Simulation summary

CdZn2HgSe3Te (Cm, #8) by r²SCAN => E_form -0.58 eV atom⁻¹
Ga6N2P3As (P3m1, #156) by r²SCAN => volume per atom 17.5 Å^3/atom
CaSrGaSi (Amm2, #38) by DFT-LDA => density of states within about 0.2 eV of the Fermi energy 0.408 states/eV per atom
Sc4AlGaN2 (P-6m2, #187) by DFT-LDA => density of states within about 0.2 eV of the Fermi energy 0.564 states/eV per atom